Computed values

Calculations on the reaction Ru(cymene)(chd)* → Ru(cymene)* + chd* on Ru(0001) precovered with 3.8 NH per nm² (1.59 nm² cell, chd: 1,3-cyclohexadiene, cymene: p-cymene) with optB88-vdW//rev-vdW-DF2 (remark: the same calculation in rev-vdW-DF2 missed its lab check on clean surfaces' barriers; the path may rise further; only an estimate, as no saddle converged) yield an activation barrier from the adsorbed reactant of 1.49 eV.
Calculations on the reaction Ir(C2H4)2(Cp)* → Ir(C2H4)2* + (Cp)* on Ir(111) precovered with 1.9 (Cp) per nm² (surface cell area 1.61 nm²) with RPBE//rev-vdW-DF2 (remark: the layer has a lower arrangement that the search missed; the path may rise further; only an estimate, as no saddle converged; the reactant is unbound in this method, so this means little) yield an activation barrier from the adsorbed reactant of 1.66 eV.
With RPBE//rev-vdW-DF2, we obtain for the reaction cyclo[CCHCH(O)CHCH]* → cyclo[CCCHCH(O)CH]* + H* on Rh(100) an activation barrier from the adsorbed reactant of 0.64 eV.
Calculations on the reaction Mo(CH2CHCH2)Cp(CO)2* → Mo(CH2CHCH2)Cp(CO)* + CO* on Mo(321) precovered with 1.8 CH2CHCH2 per nm² (surface cell area 1.67 nm²) with optB88-vdW//rev-vdW-DF2 (remark: the same calculation in rev-vdW-DF2 missed its lab check on clean surfaces' barriers; the layer rearranges into a higher form than its reference, and a lower one may exist; an adsorbate's ring lies on the surface, and has nearly left its metal; the search may have missed a lower arrangement of the layer) yield an activation barrier from the adsorbed reactant of 0.40 eV.
With r²SCAN+rVV10//rev-vdW-DF2, we obtain for the dissociation of adsorbed Co(CO)<sub>3</sub> into adsorbed Co(CO)<sub>2</sub> and CO on Si-terminated CoSi<sub>2</sub>(111) with 2.7 preadsorbed Co atoms per nm² (surface cell area 1.12 nm²) (remark: the same calculation in rev-vdW-DF2 missed its lab check on clean surfaces' barriers; may include the slab's own magnetism) an activation barrier from the adsorbed reactant of 0.16 eV.